Simulation summary

| Formula | Space group | Case | Functional | Remark | Result | experiment |
|---|---|---|---|---|---|---|
| rhombohedral HfZrN2 | R-3m | Pb_Zr, on 1 of 7 sublattice sites | DFT-LDA | doubtful: it includes the strain energy of another functional's geometry | substitution energy 7.2 eV | - |
| monoclinic ZrO2 | P21/c | (010) slab, d_slab = 7.9 Å | PET-OMAD-S+D3(BJ) (machine-learned potential) | - | surface energy 3.0 J/m2 | ZrO2 (monoclinic, P21/c): mean surface energy 3.4 J/m² (surface enthalpy, anhydrous surface, averaged over facets, calorimetry on nanoparticles) |
| monoclinic Ga2TeSe | Cm | free-standing 2D crystal, 2-layer | r2SCAN+D3(BJ) | - | cleavage energy 0.3 J/m2 | - |
| monoclinic Al2InB3Sb3As3 | Cm | - | AM05 | doubtful: it includes the strain energy of another functional's geometry | energy of mixing from Al2InB3Sb6 and Al2InB3As6 in the Cm structure 79.50 meV/atom | - |
| orthorhombic Al6As4BiSb | C222 | - | GGA-PBE | - | theoretical band gap 0.8 eV | - |
| TaNO | C2/m | (100) surface, 18.7 Å film | GGA-PBEsol | - | electron affinity 4.7 eV | - |
| trigonal CeCuZnP2 | P3m1 | - | GGA-PBE | - | largest spin moment on one atom 0.809 μB | - |
| orthorhombic ReCoP | Pnma | - | DFT-LDA | - | density of states within about 0.4 eV of the Fermi level 0.818 states/eV per atom | - |
| orthorhombic Si2CN4 | Aea2 | (100) slab, d_slab = 8.3 Å | GGA-PBEsol | - | electron affinity 2.9 eV | - |
| monoclinic Y3Sc2InN6 | Cm | - | PET-MAD-S 1.6 (machine-learned potential) | - | volume 13 Å³/atom | - |
| tetragonal Hf2ZrTiO8 | I-42m | Vac_Hf^×, 24-atom simulation cell | r2SCAN meta-GGA | - | mean outward shift of the defect site's first shell of neighbours 0.338 Å; largest shift of a host atom 0.814 Å | - |
| vacancy-ordered double perovskite Rb2PtCl6 | Fm-3m | - | GGA-PBE | - | theoretical widest gap near the Fermi level 1.813 eV; theoretical gap between filled and empty levels 1.813 eV | - |
| Hf2CoNi3Si4 | Cm | - | GGA-PBE | - | density of states within about 0.4 eV of the Fermi level 0.614 states/eV per atom | - |
| cubic Si4GeC3 | P-43m | - | GGA-PBEsol | - | lattice constant a 4.666 Å | - |
| rhombohedral BiSbSe2Te | R-3m | free-standing 2D crystal, 1-layer | HSE06@PBE | - | electron affinity 4.4 eV | - |
| zinc-blende AlP | F-43m | - | GGA-PBE | - | lattice constant a 5.506 Å; density 2.307 g/cm³; mean distance to the nearest neighbour 2.384 Å; mean distance from Al to its 4 nearest neighbours 2.384 Å | a = 5.463 Å (synthesised from stoichiometric elements, X-ray diffraction), density 2.42 g/cm³ (zincblende, 298 K) |
| GeBi2Te4 | - | Pb substituting for Bi in a sheet, under +1% of biaxial strain in its plane, 1 in 8 | r2SCAN meta-GGA | doubtful: the moment doesn't fit the electron count, so bands are partly filled on this k-mesh | net spin moment of the cell 0.778 μB; largest spin moment on one atom 0.061 μB | - |
| hexagonal TaSe2 | P63/mmc | free-standing 2D crystal, 2-layer | optB88-vdW | - | cleavage energy 0.4 J/m2 | - |
| spinel ZnAl2Se4 | - | - | GGA-PBEsol | - | lattice constant a 10.55 Å; density 4.924 g/cm³; mean distance to the nearest neighbour 2.475 Å; mean distance from Zn to its 4 nearest neighbours 2.445 Å | a = 10.61 Å (spinel, high-pressure phase, made at 4.5 GPa and 400 C), density 4.84 g/cm³ (spinel, high-pressure phase, made at 4.5 GPa and 400 C, X-ray density) |
| trigonal BiAlS3 | P3m1 | - | PBE+D4 | - | volume 24 Å³/atom | - |
| orthorhombic HfVO4 | Cmmm | (100) slab, d_slab = 6.5 Å | GGA-PBEsol | - | surface energy 0.6 J/m2 | - |
| wilkmanite (Ni3Se4) | C2/m | (001) slab, d_slab = 5.3 Å | BLYP | - | density of states within about 0.2 eV of the Fermi level 0.819 states/eV per atom | - |
| tetragonal Si5C | I-4m2 | - | DFT-LDA | doubtful: it includes the strain energy of another functional's geometry | formation energy 0.2 eV/atom | - |
| Ge4Te3Se | - | sheet | GGA-PBE | doubtful: the k-mesh, or the interpolation on it, may be too coarse | lattice constant a 8.366 Å; lattice constant b 8.717 Å; height between the outermost atoms 3.078 Å | - |
| orthorhombic Mg3ZnSe3S | Amm2 | - | HSE06@PBE | - | theoretical band gap 2.2 eV | - |
| CsPbCl3 | R3m | - | GGA-PBEsol | - | lattice constant a 7.944 Å; lattice constant c 9.733 Å; density 4.181 g/cm³; mean distance to the nearest neighbour 3.029 Å; mean distance from Pb to its 3 nearest neighbours 2.809 Å | CsPbCl3 (cubic perovskite, Pm-3m): density 4.168 g/cm³ (323 K, X-ray density) |
| orthorhombic TiVGe2Si2 | F222 | Va_Ge^×, 36-atom cell, chemical potentials of the pure elements | r2SCAN+rVV10+SOC | doubtful: it includes the strain energy of another functional's geometry | formation energy 1.3 eV | - |
| monoclinic PdNi3Ge2Si2 | Pm | - | PET-OMat-S (machine-learned potential) | - | shear modulus (Hill average) 51.18 GPa; Young's modulus (Hill average) 136.7 GPa | - |
| hexagonal TlSe | P63/mmc | - | PBE+D3(BJ) | - | density of states within about 0.2 eV of the Fermi level 0.542 states/eV per atom; mean Fermi velocity 5.397 10⁵ m/s | - |
| trigonal Sc2Ge2SeS4 | P3m1 | - | PET-OMat-S (machine-learned potential) | doubtful: it includes the strain energy of another functional's geometry | formation energy -1.1 eV/atom | - |
| tetragonal SnSi2CGe2 | I-4m2 | (100) slab, d_slab = 7.3 Å | GGA-PBE | doubtful: it includes the strain energy of another functional's geometry | surface energy 0.3 J/m2 | - |
| monoclinic GaAlS3 | C2/m | Ge_Ga, 25% Ge-doped | DFT-LDA | - | theoretical widest gap near the Fermi level 0.798 eV; theoretical gap between filled and empty levels 0.000 eV | - |